First-principles data

bare monoclinic HfO2(001), surface Hf atom (bonded to 5 O, and to F and C of the adsorbate; 1.4 Å below the adsorbate-free surface's top heavy atom) beside reacted hexafluorobutadiene (split into C4F4 (on Hf and O) and 2 × F (on Hf)), coverage 0.95 per nm² by r2SCAN ΔSCF on r2SCAN+rVV10 geometries (remark: its lab check passed, but had no case like this; the surface is metastable, as it has a lower form; other products may be lower; less sure for a transition metal in a compound) → Hf 4f7/2 binding energy shift relative to the substrate peak 0.28 eV, ΔBE_initial(Hf 4f7/2) vs. substrate peak 0.18 eV, Hf 4f7/2 core-level shift from the substrate line (final-state part only) 0.10 eV